Simulation summary

1. magnesium metaborate (MgB2O4) (C2/c, #15): r²SCAN+rVV10 harmonic mean of the directional hole effective masses 3.388 m0